{"compound": "AlGaSb2", "space_group": "Pmn21, #31", "method": "r2SCAN+D4", "v_L (polycrystal) [km s⁻¹]": 4.553, "polycrystalline transverse sound velocity [km s⁻¹]": 2.629, "Θ_D (elastic) [K]": 283.4}
{"compound": "Ni5AuZn6", "space_group": "Pmmm", "method": "PBEsol", "lowest optical phonon frequency at Γ (imaginary shown as negative) [cm⁻¹]": 86.29}
{"compound": "Ga2SbF", "space_group": "P-6m2", "method": "rev-vdW-DF2", "density [g cm⁻³]": 4.668, "⟨d_NN⟩ [Å]": 2.436, "length of lattice vector a [Å]": 3.641, "c lattice constant [Å]": 17.36, "⟨d_NN⟩ (F site, 3-fold coordination) [Å]": 2.281}
{"compound": "hafnium disulfide (HfS2)", "system": "sheet", "method": "PBEsol", "calculated energy band gap [eV]": 1.22}
{"compound": "AuSbO2", "space_group": "R-3m, #166", "system": "at 2.5 GPa", "method": "LDA", "remark": "doubtful", "N(E) within ~0.2 eV of E_F [states/eV per atom]": 0.082}
{"compound": "orthorhombic-II hafnium oxide", "system": "-2.25% biaxial strain in the (100) plane", "method": "r2SCAN", "remark": "doubtful", "energy relative to the unstrained structure [meV atom⁻¹]": 15.43}
{"compound": "WTiCN", "space_group": "R3m, #160", "method": "PET-OMat-S (machine-learned potential)", "elastic modulus C44 [GPa]": 136.3, "Poisson's ratio from the Hill-averaged bulk and shear moduli": 0.300, "v_L (polycrystal) [km s⁻¹]": 6.705, "polycrystalline transverse sound velocity [km s⁻¹]": 3.583, "Θ_D (elastic) [K]": 549.5}
{"compound": "HfTi3O8", "space_group": "Pm", "system": "+2% biaxial strain in the (001) plane, other dimensions held", "method": "PBEsol", "⟨d_NN⟩ [Å]": 1.880, "min. Hf–1NN distance [Å]": 1.948, "longest center-to-vertex distance in the Hf coordination polyhedron [Å]": 2.120}